Computed values

* Al4P3Sb in Amm2: r²SCAN density 2.966 g/cc, average nearest-neighbor distance 2.410 Å, cell length a 3.994 Å, b-axis length 8.000 Å, unit-cell edge length c 11.30 Å, average Al-site bond length (4 nearest neighbors) 2.450 Å
* orthorhombic K<sub>2</sub>LiBi in #63: HSE06 density 3.252 g/cc, average nearest-neighbor distance 3.191 Å, cell length a 10.74 Å, b-axis length 8.764 Å, unit-cell edge length c 6.383 Å, average bond length from K to its 15 closest atoms 4.038 Å
* monoclinic InGa<sub>2</sub>P<sub>3</sub> in #9: r²SCAN density 4.379 g/cc, average nearest-neighbor distance 2.388 Å, cell length a 6.854 Å, b-axis length 11.90 Å, unit-cell edge length c 6.842 Å, β (conventional cell) 109.3 °
* tetragonal ZrCo<sub>2</sub>Sb<sub>2</sub> in #139: r²SCAN density 8.386 g/cc, average nearest-neighbor distance 2.578 Å, cell length a 4.048 Å, unit-cell edge length c 10.94 Å, average Sb-site bond length (5 nearest neighbors) 2.500 Å